DFT results

| Compound | Symmetry | System | Theory | Remark | Result |
|---|---|---|---|---|---|
| monoclinic HfO2 | - | iridium substituting for hafnium, lowest-energy configuration for each charge state | HSE | not checked against measurements | acceptor ionization energy (0/-) 2.59 eV; pressure dependence of the (0/-1) level above EV, d(ET − EV)/dP 14 meV/GPa; pressure derivative of the (0/-1) level depth below the conduction-band minimum -14 meV/GPa |
| InGaZnO4 | P2/m | gallium-site vacancy, Ga and Zn ordered in rows, charge -2, spin 1/2, about Cs symmetry, nucleus: Ga with 5 O at 1.81 to 2.15 Å, 2.15 Å from the atom with the most spin | DD-PBE0 on HSE06 geometries | this charge is never the stable one; a lower, rearranged state exists; the state is in doubt; the isotropic part lacks core polarization | isotropic hf interaction constant a of ⁶⁹Ga -53.3 MHz; b(⁶⁹Ga) (axial hf term, A∥ = a + 2b) -0.85 MHz |
| gaseous (tert-butylimido)tris(diethylamido)tantalum (Ta(NtBu)(NEt2)3) | - | C atom (bonded to N and 3 C), one molecule in free space | r2SCAN+rVV10 | - | bonded C–N distance 1.43 Å; bond distance R(C–C) 1.53 Å |
| SiH3F adsorbed on the Mo (110) facet | - | - | detailed balance with unit sticking on optB88-vdW//rev-vdW-DF2 | the same calculation in rev-vdW-DF2 missed its lab check on binding energies | log10 k_des(200 °C) in s⁻¹ -8.0; log10 k_des(300 °C) in s⁻¹ -3.7; log10 k_des(400 °C) in s⁻¹ -0.7 |
| wurtzite GaN | - | boron substituting for gallium complexed with boron substituting for gallium, charge +1, spin 1/2, about C1 symmetry, nucleus: B with 4 N at 1.60 to 1.66 Å, part of the defect, 1.6 Å from the atom with the most spin | HSE | - | CQ(¹¹B) -0.26 MHz; quadrupolar asymmetry parameter ηQ 0.25; integrated spin magnetization in the atom's Voronoi volume -0.012 electrons; spin-up minus spin-down s occupation in the atom's PAW sphere -0.005 electrons; local p-channel spin population (PAW-sphere projection) -0.015 electrons |
| the gas-phase dissociative ionization e⁻ + PdOBr → PdBr⁺ + O + 2 e⁻ | - | - | PBE0-D3(BJ)//ωB97X-D3(BJ) | not checked against measurements | reaction threshold energy from thermochemistry at 0 K 11.71 eV |
| C-type Sc2O3 | - | hafnium substituting for scandium, Wyckoff 24d, CN = 6 (O), d_avg = 2.12 Å | r²SCAN | this charge state isn't settled | nearest-neighbour Hf–O distance, charge state -1 2.04 Å; off-center displacement of Hf (charge state -1) 0.25 Å |
| amorphous InGaO_x (In/Ga = 1/5) | - | O atom (bonded to 3 Ga; 1.78 Å from the defect) at interstitial H (charge +1; as a hydroxyl; nearest metals Ga at 2.3 Å, Ga at 2.6 Å, Ga at 2.6 Å, Ga at 2.7 Å and Ga at 2.9 Å) | HSE06 on r2SCAN geometries | such values missed their lab check; a learned potential made the glass | ¹⁷O quadrupolar coupling constant C_Q 3.80 MHz |
| diamond cubic Si | - | substitutional selenium complexed with substitutional selenium, total spin moment of 1 μB in the +1 charge state and 0 μB in the 0 charge state | HISS | depends on the cell's size; this method missed its lab check | (+/0) charge transition level above the VBM 1.29 eV; donor ionization energy (+/0) 0.13 eV |
| amorphous InGaZnO_x (In/Ga/Zn molar ratio 4/1/1) | - | O atom (bonded to 2 In and 2 Ga; 3.95 Å from the defect) at an O vacancy (charge +2; the missing O was bonded to 3 In and 1 Ga; nearest metals In at 2.2 Å, Ga at 2.2 Å, In at 2.4 Å, In at 2.7 Å and Zn at 3.0 Å) | r²SCAN | such values missed their lab check; a learned potential made the glass; includes a lasting rearrangement of the glass | ¹⁷O quadrupolar coupling constant C_Q 4.18 MHz; ηQ 0.66 |
| amorphous InGaZnO_x (In/Ga/Zn molar ratio 1/1/2) | - | O atom (bonded to 2 In and 1 Zn; 3.86 Å from the defect) at an O vacancy holding one H (charge +1; as H on metal; the missing O was bonded to 1 In, 1 Ga and 2 Zn; nearest metals Zn at 1.6 Å, In at 2.0 Å, Ga at 2.5 Å, Zn at 3.1 Å and Zn at 3.3 Å) | r²SCAN | such values missed their lab check; a learned potential made the glass; includes a lasting rearrangement of the glass | ¹⁷O quadrupolar coupling constant C_Q 4.33 MHz; ηQ 0.17 |
| aq. ClO⁻ oxidation of Ge(SiH3)(OH)2-SiH3 (Ge-Si bond, cluster model for SiGe) | - | multistep oxidation in 1 M etchant with 3 extra explicit solvent waters | ωB97M-V/SMD//B3LYP-D4 | this method missed its lab check | electronic energy of the reactant complex relative to the isolated reactants -51.9 kJ mol⁻¹; electronic energy of TS1 (Si–O bond formation) relative to the isolated reactants -43.3 kJ mol⁻¹; electronic energy of the intermediate relative to the separated reactants (with the bond whole) -47.6 kJ/mol; electronic energy of the second transition state relative to the separated reactants (Ge-O forms, Ge-Si breaks and O-Cl breaks) -32.5 kJ/mol; E_elec(PC) rel. to isolated reactants -503.6 kJ mol⁻¹ |